Computed values

additional Ar atom in a-Ta36Si14N50, in one cell, at the most stable site, with nearby atoms N 2.59, N 2.64, N 2.68, N 2.70, Ta 2.85, Si 2.87, N 2.88, N 2.90, Ta 2.93, N 2.95, Si 2.97, Ta 3.12, Ta 3.16, Ta 3.41 Å away
functional: r2SCAN meta-GGA
remark: a learned potential made the glass
Bader charge of Ar: -0.09 e
rough partial volume of Ar: 13.0 Å³
largest displacement of a host atom (one of Ta): 0.71 Å

reactant adduct in the vapor-phase ligand-exchange step TaH2(CH3)Cl2 + AlH3 → TaH3Cl2 + AlH2(CH3), spin multiplicity 1
functional: ωB97X-D3(BJ)
Al-C distance (bond that the reaction forms): 3.20 Å
Al-C Mayer bond order (bond that the reaction forms): 0.02

rutile (titania), mercury dopant on a titanium site (Hg_Ti), μ_tot(q = 0) = 0 μB, μ_tot(q = -1) = 1 μB, q = 0 in a metastable atomic configuration
functional: r2SCAN meta-GGA
remark: one charge is never the lowest (negative U); depends on the cell's size; this method missed its lab check
transition level above valence band (0/-1): 0.26 eV
transition level below conduction band (0/-1): 1.96 eV

HCHO(ads) → CH2(ads) + O(ads) on Mo(110) at a CH2CHCHCH2 precoverage of 1.8 nm⁻², surface cell area 1.12 nm²
functional: harmonic transition-state theory on RPBE//rev-vdW-DF2
remark: the layer has a lower arrangement that the search missed
log10 of the forward rate constant in s⁻¹ (200 °C): 8.5
log10 of the forward rate constant in s⁻¹ (300 °C): 9.3
log10 of the forward rate constant in s⁻¹ (400 °C): 9.9
log10 of the backward rate constant in s⁻¹ (300 °C, per site at unit coverages): -4.9

a single F adatom on monolayer 1T-ZrS2
functional: transition-state theory on rev-vdW-DF2 with r2SCAN+rVV10's prefactor
remark: the same calculation in r2SCAN+rVV10 missed its lab check on barriers
rate per path of hopping in the easiest direction (25 °C): 8.8 s⁻¹
rate per path of hopping in the easiest direction (100 °C): 2000 s⁻¹
rate per path of hopping in the easiest direction (250 °C): 940000 s⁻¹
rate per path of hopping in the easiest direction (400 °C): 2.9e+07 s⁻¹

(Er, Ta) co-doped anatase TiO2 (1 Er_Ti + 1 Ta_Ti in 16 f.u.), most stable configuration found, fully relaxed cell, P1 symmetry, ideal anatase axes with a ≤ b
functional: DFT-LDA
remark: not checked against measurements; includes local shifts around the defects
mean polar displacement of Ti along a: 0.007 Å
mean polar displacement of Ti along b: 0.000 Å
mean polar displacement of Ti along c: 0.001 Å

transition state in the aqueous oxidation of the Ge-H bond of GeH(SiH3)2-H (a cluster model of SiGe) by H2O2 with NH3, 3 further explicit waters, etchant at 1 mol/L, its parts already together, one-step oxidation; at this point: Ge-O forms, H-O forms, Ge-H breaks, O-O breaks and H transfer
functional: ωB97M-V/SMD//B3LYP-D4
remark: probably too high, as this functional overestimates saddles with a long O-O bond
Ge-H Wiberg bond order (bond to the leaving group): 0.65
intrinsic atomic orbital charge on the central Ge: 0.07 e
intrinsic atomic orbital charge on the leaving H: 0.07 e
Ge-O Wiberg bond order (forming bond): 0.17

HfSiO4 (I41/amd), Ni migration by the interstitial mechanism, path: the lowest for long-range travel along one line, charge +2
functional: DFT (PBEsol)
remark: the supercell may bias an open shell's anisotropy; not checked against measurements
slope of the migration barrier with tensile biaxial strain in the (001) plane: -78 meV/%
slope of the migration barrier with tensile strain under uniaxial stress along [100]: -37 meV/%

ZrSiO4 (I41/amd), vacancy of O next to interstitial H, charge -3
functional: r2SCAN meta-GGA
Bader charge of O (one atom 2.6 Å from the defect's centre, the higher in value of 2 sorts there): -1.43 e
Bader charge of O (one atom 2.7 Å from the defect's centre): -1.50 e
Bader charge of O (mean over 2 atoms 2.9 Å from the defect's centre): -1.50 e
Bader charge of Si (one atom 3.1 Å from the defect's centre): 3.18 e
Bader charge of O (one atom 3.1 Å from the defect's centre): -1.44 e
Bader charge of O (mean over 2 atoms 3.3 Å from the defect's centre): -1.50 e

amorphous oxide of Ga and Zn in the atomic ratio 1:2, O atom (bonded to 4 Zn; 3.74 Å from the defect) at an O vacancy (charge +2; the missing O was bonded to 1 Ga and 3 Zn; nearest metals Ga at 2.1 Å, Zn at 2.3 Å, Zn at 2.4 Å, Zn at 2.5 Å and Zn at 3.2 Å)
functional: r2SCAN meta-GGA
remark: such values missed their lab check; a learned potential made the glass
quadrupole coupling C_Q of ¹⁷O: 2.56 MHz
field-gradient asymmetry η: 0.17

Al vacancy near the pseudomorphic Al0.5Ga0.5N/GaN(0001) interface, 6.0 Å into the Al0.5Ga0.5N from interface 2, the N face, (000-1), of GaN against Al0.5Ga0.5N, at a site bonded to 4 N, Fermi level at the VBM of GaN, against fcc Al
functional: HISS
remark: one site in one model; a hybrid's energy for a metal is a doubtful reference; not checked against measurements
formation energy (charge 0): 10.04 eV
formation energy (charge -1): 11.51 eV
formation energy (charge -2): 13.54 eV
formation energy (charge -3): 15.91 eV

hydroxylated α-cristobalite SiO2(101) (single silanols, 4.9 OH/nm²), band of the bend of CH bonded to two C and Hf (mixed with the C-C stretch of CH bonded to two C and Hf; the 4th highest in wavenumber of 6 such; 4 modes per cell) at the reacting site after the step O-H* + HfCp2Me2 → O-Hf(C5H5)2Me* + CH4, cell area 1.6 nm²
functional: r2SCAN+rVV10
remark: the product may have lower forms
share of the named motion in the band: 54 %

product complex for the gas-phase ligand-exchange reaction IrCl(CO)3 + Al(C2H5)3 → Ir(C2H5)(CO)3 + Al(C2H5)2Cl, spin multiplicity 1
functional: ωB97M-V//ωB97X-D3(BJ)
remark: not checked against measurements
enthalpy at 298 K relative to the separated reactants: -139.2 kJ/mol

perovskite SrZrO3 with 1 Sc for Zr and 1 interstitial H in 8 formula units, lowest arrangement found, stress-free, space group P1, pseudocubic axes a ≤ b ≤ c
functional: r2SCAN+rVV10
remark: this method missed its lab check; the cell is polar, so this may be a frozen ferroelectric's response
soft-mode frequency along a: 223 cm-1
soft-mode frequency along b: 204 cm-1
soft-mode frequency along c: 120 cm-1
soft-mode share of the ionic permittivity along a: 0.13
soft-mode share of the ionic permittivity along b: 0.13
soft-mode share of the ionic permittivity along c: 0.16

reaction chd* → cyclo[CH2CHCHCHCHCH]* + H* on Ir(111) precovered with 1.9 (EtCp) per nm², 1.61 nm² cell, chd: 1,3-cyclohexadiene
functional: RPBE//rev-vdW-DF2
remark: any barrier to entering the layer is left out
energy of the transition state relative to the gas-phase reactant: 0.29 eV

β-Ga2O3 (C2/m) with 8.33% Mn occupancy of the Ga sublattice (N_Mn = 3.2×10²¹ cm⁻³), r2SCAN cell dimensions of the dopant-free crystal, periodic neutral dopants on 6-coordinate sites with O ligands, local point group m, spin-orbit effects excluded
functional: r2SCAN meta-GGA
remark: not checked against measurements; another form is close in energy, and other methods may prefer it
mean energy of the minority-spin Mn d level in the conduction band (above the valence band edge): 4.63 eV
bottom of the minority-spin Mn d level in the conduction band (above the valence band edge): 4.10 eV
top of the minority-spin Mn d level in the conduction band (above the valence band edge): 6.00 eV
filling of the minority-spin Mn d level in the conduction band: 0.0 %
share on Mn of the minority-spin Mn d level in the conduction band: 81 %

the reaction CH3CCH2* → CH3CCH* + H* on Si/Ti-terminated C54-TiSi2(131) (axes a < b < c)
functional: r2SCAN+rVV10//rev-vdW-DF2
remark: not checked against measurements
reaction energy (each species adsorbed separately): -0.08 eV

SiFI2 adsorbed on Si-terminated ZrSi2(021) (axes c < a < b)
functional: rev-vdW-DF2
net Bader charge on the adsorbate: -0.45 e
work function change on adsorption (one adsorbate per 0.92 nm²): -0.23 eV
highest harmonic wavenumber of the adsorbate: 829 cm-1

a single Re adatom on bare β-Mo2N(001)
functional: RPBE
remark: the same calculation in r2SCAN+rVV10 missed its lab check on metal adatoms; the adatom is metastable, as it's lower once it enters or rearranges the surface; functionals disagree on its spin
adsorption energy from the free atom (negative if bound): -4.283 eV

cristobalite-like GeSe2 (I-42d), Pt on Ge's site
functional: r2SCAN+rVV10
Bader charge of the Pt atom (defect charge +1): 0.09 e
Bader charge of the Pt atom (defect charge -1): 0.05 e
Bader charge of the Pt atom (defect charge -2): -0.03 e
Bader charge of the Pt atom (defect charge -3): 0.08 e
Bader charge of the Pt atom (defect charge -4): 0.11 e

aqueous conversion of [RuO2(C6H6O7)(H2O)] (trigonal bipyramidal, triplet, ligand bound by 1 alcohol O and 1 carboxyl O, protonated at carboxyl O ×2) to [RuO2(C6H6O7)(H2O)2] (octahedral, triplet, ligand bound by 1 alcohol O and 1 carboxyl O, protonated at carboxyl O ×2), balanced by liquid water; ligand, in any protonation state: citrate
functional: ωB97M-V/SMD//B3LYP-D4 with no outer waters
remark: not checked against measurements
standard Gibbs energy change at 25 °C: 26.6 kJ/mol

w-aluminum nitride, vacancy–gallium complex (V_N–Ga_Al), overall spin moment 0 μB when the defect charge is +1, 1 μB when it is 0
functional: HISS
remark: such values missed their lab check
vertical emission energy if radiative (electron capture at charge +1): 1.03 eV
vertical photoionization energy (electron release from charge 0): 2.89 eV
vertical emission energy if radiative (hole capture at charge 0): 3.72 eV
vertical photoionization energy (hole release from charge +1): 5.58 eV

antipolar orthorhombic (Pbca) ZrO2 with V on 6.25% of the cation sites and N on 3.12% of the anion sites, stress-free, one quasi-random Zr30V2O62N2 cell
functional: DFT-LDA
remark: not checked against measurements
calculated band gap (counting any defect levels): 2.25 eV

beta-gallium(III) oxide, molybdenum dopant on a gallium site (Mo_Ga), at the Ga site with 6 O neighbors (average distance 2.00 Å), spin moment 2 μB in the +1 charge state and 3 μB in the 0 charge state
functional: HSE06 hybrid DFT
transition level above valence band (+1/0): 3.14 eV
transition level below conduction band (+1/0): 1.07 eV

V_O near the interface of HfO2/SiO2 on Si0.75Ge0.25(001) pseudomorphically strained to Si, 0.3 Å into the Si0.75Ge0.25 from interface 1, the upper (001) face of Si0.75Ge0.25 against SiO2, total charge 0, reaction: Si-Si + H2S → Si-SH + H-Si
functional: r2SCAN + transition-state theory with a kT/h prefactor
remark: one path at one site in one model; an end point may not be fully relaxed; more than one step, with one saddle converged; not checked against measurements
log10 of the zero-point-corrected forward rate per second (at 125 °C): -6.7
log10 of the zero-point-corrected forward rate per second (at 400 °C): 1.5

amorphous InGaZnO4 of low density (4.75 g/cm³), O atom (bonded to 2 Ga and 1 Zn; 3.61 Å from the defect) at an O vacancy with one H 4.3 Å away (charge +1; as H on metal; the missing O was bonded to 2 In and 1 Ga; the metals nearest to the vacant site are Ga at 1.9 Å, In at 2.4 Å, In at 2.9 Å, Zn at 3.3 Å and Zn at 4.0 Å)
functional: r2SCAN meta-GGA
remark: such values missed their lab check; a learned potential made the glass
quadrupole coupling C_Q of ¹⁷O: 5.44 MHz
field-gradient asymmetry η: 0.64

individual Fe atom on the (100) surface of Rh
functional: r2SCAN+rVV10
distance to the nearest Rh atom (at the easiest hop's saddle): 2.28 Å
height above the clean surface's outermost atom (at the easiest hop's saddle): 1.78 Å
Bader charge (at the easiest hop's saddle): 0.55 e
magnitude of its Hirshfeld spin moment (at the easiest hop's saddle): 3.65 μB

amorphous Ga-Zn oxide (Ga:Zn = 1:5), Ga atom (bonded to 4 O at 1.84 to 1.86 Å), defect-free, quenched sample 3
functional: HSE06 on r2SCAN geometries
remark: such values missed their lab check; a learned potential made the glass
quadrupole coupling C_Q of ⁷¹Ga: 13.8 MHz

an O vacancy with added S near the interface of amorphous Al2O3 on amorphous InGa3Zn2O8, 0.7 Å into the amorphous Al2O3 from interface 1
functional: TASK
remark: one site in one model; one charge is only metastable; the defect moves or rebonds away from this site; includes a wider rearrangement of the stack; an unsure charge correction; its depth differs with its charge; the same calculation in HSE06 missed its lab check
transition level above valence band of amorphous InGa3Zn2O8 (+4/+3): -0.09 eV

substitutional Cl at the O site in a-InGaZnO with In:Ga:Zn = 10:1:1
functional: r2SCAN meta-GGA
remark: a learned potential made the glass; not checked against measurements; the sites that gave a value needn't be typical; some of the neutral vacancies are shallow in r2SCAN, and may ionise in a larger cell
standard deviation over sites of the Fermi level, counted upwards from the conduction band minimum, at which the ion takes two electrons and parts into a neutral O vacancy and a distant ion (charge +1): 0.60 eV

CuAu-I ordered InGaAs2 (P-4m2), Rh on Ga's site, net spin 1 μB at charge +1 and 2 μB at charge 0
functional: r2SCAN meta-GGA
remark: the spin is unsure; such values missed their lab check
relaxation energy (charge +1, from the geometry of charge 0): 0.10 eV
Huang Rhys factor (charge +1, from the geometry of charge 0): 7.7
effective phonon energy (charge +1, along the +1/0 configuration coordinate): 11 meV
relaxation energy (charge 0, from the geometry of charge +1): 0.11 eV
Huang Rhys factor (charge 0, from the geometry of charge +1): 8.2
effective phonon energy (charge 0, along the +1/0 configuration coordinate): 12 meV

the gas-phase ligand exchange Ir(CH2CHCHCH2)Cp + Al(CH3)3 → Ir(CH2CHCHCH2)(CH3) + Al(CH3)2Cp
functional: PW6B95-D3(BJ)//ωB97X-D3(BJ)
remark: not checked against measurements
reaction enthalpy at 298 K: 172.2 kJ/mol